Computed values

| Compound | Symmetry | Theory | ρ [g/cc] | Cohesive energy [eV atom⁻¹] | Fermi-level density of states [per eV per atom] |
|---|---|---|---|---|---|
| La6YCd | No. 99 | r2SCAN | 6.03 | 3.72 | 0.86 |